DFT results

La₂CoGa₆ (Fm3̄m) by r²SCAN → average Bader volume per La atom 21.6 Å^3, average Bader volume per Co atom 15.4 Å^3, average Bader volume per Ga atom 19.4 Å^3
C₂₆H₃₆N₂O₁₀Zn (C2) by r2SCAN+rVV10 → nearest-neighbour bond length d(H–O) 0.98 Å, nearest-neighbour bond length d(N–H) 1.01 Å, nearest-neighbour bond length d(H–C) 1.08 Å, nearest-neighbour bond length d(C–O) 1.22 Å, C–C nearest-neighbor distance 1.39 Å, nearest-neighbour bond length d(Zn–O) 1.91 Å
Fr2(NO2)(NO3) (Ima2) by r²SCAN → average Bader volume per Fr atom 40.5 Å^3, average Bader volume per N atom 9.1 Å^3, average Bader volume per O atom 16.4 Å^3
Cs₂BaMnBr₆ (Fm3̄m) by r2SCAN+U+rVV10 → electron effective mass m_n* (density of states) 5.6 m0, conduction-band effective DOS at 300 K 3.3e+20 cm⁻³, splitting between the lowest CB and the next like-spin CB 0.00 eV, hole mass 18 m0, hole density-of-states effective mass 15 m0, valence-band effective DOS at 300 K 1.4e+21 cm⁻³
Pt₂CuAg (R3m) by r²SCAN → DOS(E_F) 0.39 per eV per atom
Ba₆Ag₅Au (Cmmm) by r²SCAN → interband contribution to ε_2 at 3 eV 8.2, interband contribution to ε_2 at 5 eV 4.4
Hf₃Cu₄Ge₄ (Immm) by r²SCAN → Ge 4p orbital occupancy per atom 3.3, normalized first moment of the occupied Ge 4p projected density of states about E_F -4.25 eV
CaPdO3 (R-3) by r2SCAN shifted to the HSE06 gap → RI (long-wavelength limit) 2.40, electronic dielectric constant 5.78, refractive index at 589 nm 2.57, optical anisotropy Δn in the long-wavelength limit 0.200, Δn at 589 nm 0.242, Abbe number 10